First-principles data

Calculations on Al6TeSe5 in C2/m with AM05 yield a calculated band gap of 0.0 eV.
Calculations on ScTaO4 in I-4m2 with SCAN+rVV10 (remark: doubtful) yield a m$_{e}$* of 0.50 m0.
Calculations on Mo$_{2}$ZrHfN$_{4}$ in P2/m with HSE06 hybrid DFT yield a calculated band gap of 0.0 eV.
With r2SCAN meta-GGA, we obtain for ordered GaSb$_{0.5}$As$_{0.5}$ in I$\bar{4}$2d a volume per atom of 26 A^3/atom.
With EAM (force field), we obtain for Co2PdPt5 in I4/mmm (remark: without LO-TO splitting) a top zone-centre optical mode of 229 cm⁻¹.
Calculations on CuNiBa$_{2}$ in Amm2 with DFT (PBEsol) yield a K$_{0}$ of 18 GPa.
With DFT-LDA, we obtain for Sn$_{2}$Li$_{2}$CaSr in P$\bar{3}$m1 (remark: doubtful: it includes the strain energy of another functional's geometry) a heat of formation of -0.6 eV atom⁻¹.
Calculations on HgLi$_{2}$SiTe$_{4}$ in I$\bar{4}$2m with DFT (PBEsol) (remark: doubtful) yield a mean high-frequency relative permittivity of 8.950 and a polarization-averaged long-wavelength refractive index of 2.992.